First-principles data

KSrSb (P4/nmm) by r2SCAN, of the electrons alone, at long wavelengths → optical refractive index 2.682, optical anisotropy Δn 0.144
lithium nickel oxide LiNi3O4 (Pm-3m, cubic) by r2SCAN+U → calculated band gap 0.00 eV
Ca2(O2)F2 (P-3m1, trigonal) by HSE06, on the structure from r2SCAN → ε_∞ (HSE06) 2.40
La-Rh-Pb compound LaRhPb (P-62m, hexagonal) by r²SCAN → total magnetic moment per atom 0.00 μ_B/atom